Simulation summary

amorphous InGaZnO4 quenched at 270 K/ps, O atom (neighbours Ga at 1.92 Å (which has 4 O), Zn at 1.96 Å (4 O), Zn at 2.07 Å (4 O), Zn at 2.08 Å (4 O); 2.9 Å from the defect) at an O vacancy (charge +2; the missing O was bonded to 2 In and 2 Zn; nearest metals In at 2.4 Å, Zn at 2.4 Å, In at 2.4 Å, Zn at 2.5 Å and Zn at 3.2 Å) by DFT (r2SCAN) (remark: not checked against measurements; a learned potential made the glass; without the cell's charged background, about 0.2 eV higher per unit of positive charge; with the core hole its sign may differ) -> initial-state O 1s binding-energy shift (relative to its element's mean in the defect-free film) 0.95 eV, initial-state O 1s binding-energy shift (relative to the same atom without the defect) 0.67 eV